First-principles data

## paired Y_Al and O_N substituents at the 180° DW on (10-10) in wz-AlN, the zigzag inversion boundary IDB*, charge +1, defect at (0.333, 0.667, 0) and (-0.333, 0.333, 0) of the non-polar parent's cell, one defect per 93 Å² of wall
r²SCAN+rVV10 results
shortest bond length of Y at its most favourable position at the domain wall: 2.12 Å
q_Bader(Y) at the most stable domain-wall site: 2.00 e
shortest bond length of O at its most favourable position at the domain wall: 1.86 Å
q_Bader(O) at the most stable domain-wall site: -1.72 e
min. Y bond length (preferred domain): 2.13 Å
QB(Y), lower-energy domain: 1.99 e